DFT results

Within DFT (PBE), CsGeF5 (C2221, no. 20) is found to have a magnetization M of 0.00 μB per atom.
Within r2SCAN meta-GGA, Zr5Ta3N4 (P4mm, no. 99) is found to have a magnetization M of 0.00 μB per atom.
NaFe2O4 (P-1) was studied in r2SCAN meta-GGA, where its magnetization M equals 0.00 μB per atom.
Within r²SCAN+rVV10, Na5MgGeSb (P-6m2, no. 187) is found to have a magnetization M of 0.00 μB per atom.
Ag2HgP2 (Cmcm, no. 63) was studied in r²SCAN+rVV10, where its magnetization M equals 0.00 μB per atom.
Within DFT (PBE), double perovskite Ca2ScTaO6 is found to have a magnetization M of 0.00 μB per atom.
Within DFT (PBE), Na4Si2As2O3 (P321, no. 150) is found to have a magnetization M of 0.00 μB per atom.
Within r2SCAN meta-GGA, Li3Hg2Re3O12 (I-4m2, no. 119) is found to have a magnetization M of 0.00 μB per atom.